Q: What does r²SCAN+rVV10 give for the reaction HfCp2Cl2 → C10H9Cl2Hf* + H* (by C-H scission, with the H going to the surface's N; HfCp2Cl2 = dichlorobis(cyclopentadienyl)hafnium) on TiN(100) (clean surface) (1.16 nm² cell)?
A: The newly formed H-N bond length in the product is 1.03 angstrom.